DFT results

Formula & Case & Method & Remark & Mean tilt angle θ of the tails relative to the surface normal [deg] \\
\hline
bare Cu(111) substrate & ordered monolayer of the thiol C7H8S (R-SH → RS* + ½ H2, R = benzyl), surface density 5.21 molecules per nm², 2 in each cell & rev-vdW-DF2 & this kind of calculation missed its lab check; without the metal adatoms that real thiolates bind; such tilts were far too large & 15.5 \\